crystal & space group & system & functional & remark & specific surface energy [J m-2] & observed \\
\hline
Pd$_2$NiAu(10-10) & R-3m, no. 166 & 5.6 Å thick film & PBEsol & - & 1.7 & - \\
VWTaC$_3$(11-20) & P3m1, no. 156 & 9.2 Å thick film & PBEsol & - & 3.0 & - \\
Ag2InGaSe2Te2 & C2 & (100) surface, 15.6 Å film & r²SCAN+D4 & doubtful: it includes the strain energy of another functional's geometry & 0.6 & - \\
CoAu$_5$In$_4$(010) & Cm, no. 8 & 4.4 Å thick film & r2SCAN & - & 0.8 & - \\
Ag$_2$SnSTe$_2$(100) & Cmc2$_1$, no. 36 & 13.2 Å thick film & r²SCAN+D3(BJ) & - & 0.2 & - \\
YScIrZn(110) & F-43m, no. 216 & 4.7 Å thick film & PET-OMAD-S (machine-learned potential) & - & 1.0 & - \\
Th2NBiO & I-4m2 & (100) surface, 8.1 Å film & mBEEF & doubtful: it includes the strain energy of another functional's geometry & 1.2 & - \\
Pd$_5$S$_2$(001) & C2/c, no. 15 & 13.4 Å thick film & HSEsol & doubtful: it includes the strain energy of another functional's geometry & 0.9 & - \\
HfTi$_4$N$_5$(110) & I4/mmm, no. 139 & 4.3 Å thick film & HSE06 & doubtful: it includes the strain energy of another functional's geometry & 1.5 & - \\
rubidium calcium chloride (RbCaCl$_3$) & P4/mbm, no. 127 & (100) face, 7.4 Å thick film & r2SCAN & - & 0.3 & - \\
VMo$_4$(0001) & R-3m, no. 166 & 13.4 Å thick film & r2SCAN & - & 3.3 & - \\
Ag$_2$Al(010) & Cm, no. 8 & 4.4 Å thick film & LDA & doubtful: it includes the strain energy of another functional's geometry & 1.5 & - \\
CaO & P63/mmc & (0001) surface, 9.5 Å film & r2SCAN & - & 0.7 & CaO (Fm-3m): mean surface energy 1.31 J/m² (heat of solution) \\
copper aluminum diselenide (CuAlSe$_2$) & P4$_2$/m, no. 84 & (101) face, 4.2 Å thick film & LDA & doubtful: it includes the strain energy of another functional's geometry & 0.5 & - \\
L21 HoAu$_2$In(110) & - & 9.8 Å thick film & MACE-MPA-0 (machine-learned potential) & - & 0.8 & - \\
MgAg$_2$GeS$_4$(100) & I-4, no. 82 & 8.5 Å thick film & r²SCAN+rVV10 & - & 0.8 & - \\
PdNi$_3$(11-20) & R-3m, no. 166 & 5.1 Å thick film & vdW-DF2 & doubtful: it includes the strain energy of another functional's geometry & 1.3 & - \\
LiSrZnF$_6$(11-20) & P312, no. 149 & 7.7 Å thick film & LDA & doubtful: it includes the strain energy of another functional's geometry & 0.7 & - \\
MgZr5Zn4 & P4/mmm & (101) surface, 13.0 Å film & LDA & doubtful: it includes the strain energy of another functional's geometry & 1.9 & - \\
TiMoN$_2$(10-10) & P-3m1, no. 164 & 9.8 Å thick film & PBEsol & - & 2.2 & - \\
In2PAs & Cm & (010) surface, 6.3 Å film & r²SCAN+D3(BJ)-ATM & doubtful: it includes the strain energy of another functional's geometry & 0.8 & - \\
TiNiSi2 & P4/nmm & (100) surface, 10.7 Å film & LDA & doubtful: it includes the strain energy of another functional's geometry & 2.4 & - \\
MgVGe & P4/nmm & (100) surface, 5.7 Å film & PBEsol & - & 1.7 & - \\
PoSe3 & Im-3m & (001) surface, 8.8 Å film & SCAN+rVV10 & doubtful: it includes the strain energy of another functional's geometry & 0.3 & - \\
BaPd$_2$Sn$_2$(100) & P4/nmm, no. 129 & 9.5 Å thick film & r2SCAN & - & 0.8 & - \\
Zr$_4$SnC$_2$Sb(11-20) & P-6m2, no. 187 & 5.1 Å thick film & PET-OMat-S (machine-learned potential) & - & 1.7 & - \\
Ni$_2$Ag$_2$In$_5$Bi(11-20) & P3m1, no. 156 & 6.8 Å thick film & PBEsol & - & 0.7 & - \\
zirconium germanate (ZrGeO$_4$) & I4$_1$/a, no. 88 & (101) face, 13.3 Å thick film & r2SCAN & - & 1.7 & - \\
V$_2$Mn$_3$CoSi$_2$(11-20) & R3m, no. 160 & 5.9 Å thick film & PBEsol & doubtful & 2.9 & - \\
TlSe-type InGaTe$_2$(100) & - & 12.4 Å thick film & LDA & doubtful: it includes the strain energy of another functional's geometry & 0.3 & - \\
osmium disilicide (OsSi$_2$) & Cmce, no. 64 & (110) face, 9.5 Å thick film & PBEsol & - & 1.8 & - \\
Ag2ZnGeS4 & Pmn21 & (110) surface, 10.2 Å film & PBEsol & - & 0.2 & - \\